| Crystal | Symmetry | Theory | Result |
|---|---|---|---|
| monoclinic Na2ScNpS4 | P2/m, #10 | DFT-r2SCAN | average partial charge on sodium by Bader partitioning 0.87 e; average partial charge on scandium by Bader partitioning 1.89 e; average partial charge on neptunium by Bader partitioning 1.87 e; average partial charge on sulfur by Bader partitioning -1.37 e |
| hexagonal Ti5CuSb3 | P6_3/mcm, #193 | DFT-r2SCAN | average partial charge on titanium by Bader partitioning 1.11 e; average partial charge on copper by Bader partitioning -1.01 e; average partial charge on antimony by Bader partitioning -1.51 e |
| monoclinic CsKVBr6 | Cm, #8 | r2SCAN+U+rVV10 | average partial charge on cesium by Bader partitioning 0.85 e; average partial charge on potassium by Bader partitioning 0.88 e; average partial charge on vanadium by Bader partitioning 1.76 e; average partial charge on bromine by Bader partitioning -0.58 e |
| hexagonal YbPdPb | P-62m, #189 | DFT-r2SCAN | average partial charge on ytterbium by Bader partitioning 1.39 e; average partial charge on palladium by Bader partitioning -1.01 e; average partial charge on lead by Bader partitioning -0.38 e |
| IrZn5 | Cmmm | DFT-r2SCAN | average partial charge on iridium by Bader partitioning -1.04 e; average partial charge on zinc by Bader partitioning 0.21 e |
| MoCoZn2 | P4mm | DFT-r2SCAN | average partial charge on molybdenum by Bader partitioning 0.35 e; average partial charge on cobalt by Bader partitioning -0.28 e; average partial charge on zinc by Bader partitioning -0.03 e |
| cubic Y5Ru3Ga2 | I2_13, #199 | DFT-r2SCAN | average partial charge on yttrium by Bader partitioning 1.45 e; average partial charge on ruthenium by Bader partitioning -2.08 e; average partial charge on gallium by Bader partitioning -0.52 e |
| tetragonal TiNi6Ge | P4/mmm, #123 | DFT-r2SCAN | average partial charge on titanium by Bader partitioning 1.44 e; average partial charge on nickel by Bader partitioning -0.27 e; average partial charge on germanium by Bader partitioning 0.20 e |
| orthorhombic Fe3Ni2Ir | Cmmm, #65 | DFT-r2SCAN | average partial charge on iron by Bader partitioning 0.45 e; average partial charge on nickel by Bader partitioning -0.27 e; average partial charge on iridium by Bader partitioning -0.82 e |
| weissbergite (TlSbS2) | P-1 | r2SCAN+rVV10 | average partial charge on thallium by Bader partitioning 0.62 e; average partial charge on antimony by Bader partitioning 1.20 e; average partial charge on sulfur by Bader partitioning -0.91 e |
| tetragonal LaNiAl5 | P4/mmm, #123 | DFT-r2SCAN | average partial charge on lanthanum by Bader partitioning 0.85 e; average partial charge on nickel by Bader partitioning -3.03 e; average partial charge on aluminum by Bader partitioning 0.44 e |
| MoPt6Al | P4/mmm | DFT-r2SCAN | average partial charge on molybdenum by Bader partitioning 1.28 e; average partial charge on platinum by Bader partitioning -0.56 e; average partial charge on aluminum by Bader partitioning 2.10 e |
| tetragonal HfMnRu2 | P4/mmm, #123 | DFT-r2SCAN | average partial charge on hafnium by Bader partitioning 1.59 e; average partial charge on manganese by Bader partitioning 0.62 e; average partial charge on ruthenium by Bader partitioning -1.11 e |
| tetragonal YSc4Ga5 | P4/mmm, #123 | DFT-r2SCAN | average partial charge on yttrium by Bader partitioning 1.38 e; average partial charge on scandium by Bader partitioning 1.37 e; average partial charge on gallium by Bader partitioning -1.38 e |
| tetragonal Na2HgGeS4 | I-4, #82 | r2SCAN+rVV10 | average partial charge on sodium by Bader partitioning 0.86 e; average partial charge on mercury by Bader partitioning 0.58 e; average partial charge on germanium by Bader partitioning 1.46 e; average partial charge on sulfur by Bader partitioning -0.94 e |
| orthorhombic Ti5AgZn6 | Immm, #71 | DFT-r2SCAN | average partial charge on titanium by Bader partitioning 1.02 e; average partial charge on silver by Bader partitioning -0.59 e; average partial charge on zinc by Bader partitioning -0.75 e |
| trigonal TlNiInCl6 | P312, #149 | r2SCAN+U+rVV10 | average partial charge on thallium by Bader partitioning 0.80 e; average partial charge on nickel by Bader partitioning 1.19 e; average partial charge on indium by Bader partitioning 1.75 e; average partial charge on chlorine by Bader partitioning -0.62 e |
| monoclinic PbTi(PO4)2 | C2/c, #15 | DFT-r2SCAN | average partial charge on lead by Bader partitioning 1.57 e; average partial charge on titanium by Bader partitioning 2.45 e; average partial charge on phosphorus by Bader partitioning 3.89 e; average partial charge on oxygen by Bader partitioning -1.48 e |
| A-site-ordered perovskite LaCu3Cr4O12 | - | r2SCAN+U | average partial charge on lanthanum by Bader partitioning 2.13 e; average partial charge on copper by Bader partitioning 1.26 e; average partial charge on chromium by Bader partitioning 1.93 e; average partial charge on oxygen by Bader partitioning -1.14 e |
| hexagonal CaLaRh4Sn2 | P-6m2, #187 | DFT-r2SCAN | average partial charge on calcium by Bader partitioning 1.39 e; average partial charge on lanthanum by Bader partitioning 1.49 e; average partial charge on rhodium by Bader partitioning -0.86 e; average partial charge on tin by Bader partitioning 0.27 e |
| monoclinic C5H8NO4Tl | P2_1, #4 | r2SCAN+rVV10 | average partial charge on thallium by Bader partitioning 0.80 e; average partial charge on carbon by Bader partitioning 0.75 e; average partial charge on oxygen by Bader partitioning -1.28 e; average partial charge on nitrogen by Bader partitioning -1.18 e; average partial charge on hydrogen by Bader partitioning 0.22 e |
| cuprostibite (dicopper antimonide) | - | DFT-r2SCAN | average partial charge on copper by Bader partitioning 0.01 e; average partial charge on antimony by Bader partitioning -0.02 e |
| orthorhombic Mg5Ni | Pmma, #51 | DFT-r2SCAN | average partial charge on magnesium by Bader partitioning 0.91 e; average partial charge on nickel by Bader partitioning -4.56 e |
| hexagonal La3Rh2CuIn3 | P-62m, #189 | DFT-r2SCAN | average partial charge on lanthanum by Bader partitioning 1.38 e; average partial charge on rhodium by Bader partitioning -1.35 e; average partial charge on copper by Bader partitioning -0.69 e; average partial charge on indium by Bader partitioning -0.25 e |